First-principles data

The band of the symmetric Si-H stretch of SiH3 bonded to Ge (one mode per cell) at the reacting site after the step SiH3Cl(g) → SiH3* + Cl* (at neighbouring atoms of two dimers in one row (bare Ge and bare Ge)) on Si(001)-(2×1) surface terminated with hydrogen except at the reaction site (2.4 nm² cell) was studied in PBEsol (remark: not checked against measurements; the product may have lower forms; rough, from few k-points), where its IR band intensity per simulation cell (sum over both field directions parallel to the surface) equals 42 km/mol.
An In atom (with a share of the trapped electrons; neighbours O at 2.13, 2.13 and 2.22 Å; nearest metal Zn at 2.64 Å; 1.95 Å from the defect) at an O vacancy holding one H (charge -1; as H on metal; the missing O was bonded to 1 In, 1 Ga and 1 Zn; nearest metals In at 2.0 Å, Zn at 2.0 Å, Ga at 2.0 Å, Ga at 3.0 Å and Zn at 3.7 Å) in low-density amorphous InGaZnO$_4$ (4.75 g/cm³) was studied in r2SCAN (remark: a learned potential made the glass; it may ionize in a larger cell; metals trap two of the electrons, and in HSE06 such forms are almost never as stable as charge +1), where its gain ΔN$_s$ in sphere-integrated s-state occupation, referenced to the same atom in the defect-free system equals 0.25.